Q: What does r²SCAN give for BaGe₃Te₄ (space group Pm) (biaxial ε_∥ = +1.5%, (100) plane)?
A: The computed band gap is 0.75 eV.

Task: estimate the rMS-RPBEl result for AgPd2Zn (space group Fm-3m) (started as Fm-3m).
Answer: volume 15.0 Å³ per atom

Task: estimate the MACE-MPA-0 (machine-learned potential) result for Y5Ge2O12 (space group C2/m) (-2.4% uniaxial strain along [100]).
Answer: volume 13.2 Å³ per atom

Task: estimate the GGA-PBEsol result for ScRhGaAl4 (space group P4/mmm) (remark: without LO-TO splitting).
Answer: highest zone-center phonon 365 cm⁻¹

Task: estimate the r²SCAN result for FeAlSi2 (space group Cmcm) (+1.5% uniaxial strain along [001]).
Answer: density of states within about 0.2 eV of the Fermi level 0.335 states/eV per atom, energy relative to the unstrained cell 2.105 meV/atom and uniaxial stress, positive in tension 3.667 GPa

Task: estimate the PET-MAD-S 1.6 (machine-learned potential) result for LiHfRh4Zn2 (space group P4/mmm).
Answer: bulk modulus 168 GPa

Q: What does r2SCAN+SOC give for La2Pd4As3Sb (space group P-4m2)?
A: The density of states within about 0.2 eV of the Fermi level is 0.418 states/eV per atom.

Task: estimate the AM05 result for Mo₃GaC₂ (space group P6₃/mmc) (in the Cr₃GaC₂ lattice).
Answer: density of states within about 0.4 eV of the Fermi level 0.571 states/eV per atom